Computed values

| Crystal | Space group | Theory | Heat of formation [eV atom⁻¹] | measured |
|---|---|---|---|---|
| CsZnH$_3$ | #194 | DFT-r2SCAN | -0.16 | - |
| W$_3$Ni$_3$SiP$_2$ | #189 | DFT-r2SCAN | -0.34 | - |
| KO6OsSrTi | P4mm, No. 99 | r²SCAN+U | -2.49 | - |
| GaAl$_2$P$_3$ | #115 | r²SCANh | -0.69 | - |
| TaFeB | #189 | DFT-PBE | -0.63 | - |
| TmRu$_3$B$_2$ | #191 | DFT-PBE | -0.47 | - |
| GaTaF$_6$ | #2 | DFT-r2SCAN | -2.80 | - |
| Ni$_{20}$Si$_3$B$_6$ | #225 | DFT-r2SCAN | -0.33 | - |
| MgRhAs | #194 | DFT-r2SCAN | -0.45 | - |
| TlVMo$_3$S$_8$ | #187 | r²SCAN+rVV10 | -0.96 | - |
| K$_2$AgAuCl$_6$ | #12 | r²SCAN+rVV10 | -1.29 | - |
| Ti$_3$O$_4$F$_4$ | #5 | r²SCAN+rVV10 | -3.49 | - |
| VP$_2$O$_7$ | #15 | r²SCAN+U | -2.44 | - |
| NaMgAlP$_2$ | #156 | DFT-HSE06 | -0.69 | - |
| Co$_2$OF$_3$ | #4 | r²SCAN+U | -1.97 | - |
| IrO(OH) | Pmn21 | DFT-r2SCAN | -0.82 | - |
| Fe$_2$O$_3$ | #164 | r²SCAN+U | -1.64 | Fe2O3 (R-3c): formation enthalpy -824.2 kJ/mol |
| ε-VO(PO$_4$) | #9 | DFT-r2SCAN | -2.43 | VO(PO4) (phase not stated): formation enthalpy -1658.5 kJ/mol (298 K) |
| ScMgPt$_2$ | #139 | DFT-r2SCAN | -1.13 | - |
| CeSi$_2$ | #191 | DFT-r2SCAN | -0.67 | CeSi2 (I41/amd): formation enthalpy -50 kcal/mol (298 K) |
| MgCN$_2$ | #194 | DFT-r2SCAN | -0.75 | MgCN2 (R-3m): formation enthalpy -61 kcal/mol, or -0.661 eV/atom (298 K) |
| RbMgBi | #129 | r²SCAN+rVV10 | -0.62 | - |
| LiCuPt$_2$O$_6$ | #8 | DFT-r2SCAN | -0.81 | - |
| Nd$_3$NbO$_7$ | #63 | DFT-HSE06 | -3.35 | - |
| KAu$_3$S$_2$ | #164 | DFT-r2SCAN | -0.49 | - |
| RbAu$_2$Br$_6$Cl | #2 | r²SCAN+rVV10 | -0.60 | - |
| RbLuO$_2$ | #194 | DFT-PBE | -2.65 | - |
| NaAlCrF$_6$ | #113 | r²SCAN+U | -3.27 | - |
| NaLuO$_2$ | #194 | DFT-r2SCAN | -3.03 | - |
| CsKO$_2$ | #44 | DFT-r2SCAN | -1.13 | - |
| NiFe2TiO6 | R3 | DFT-r2SCAN | -2.04 | - |
| Cr$_2$F$_5$ | #15 | DFT-r2SCAN | -2.93 | - |